DFT results

At the ωB97M-V//r²SCAN+rVV10 level, the reaction BCl3(g) + H* → BCl2* + HCl(g) (exchange with a surface group; the two bonds swap partners) at a surface Ge atom next to Ge on Si(001)-(2×1)-H surface (2.36 nm² slab cell) (remark: not checked against measurements) shows a surface reaction barrier from the adsorbed reactant, E_act of 1.65 eV, an apparent activation energy (TS relative to the separated reactants) of 1.33 eV, a barrier for the back reaction of the adsorbed products of 1.03 eV and an energetic span δE, max(E_j − E_i) with state j after state i, desorption included of 1.65 eV.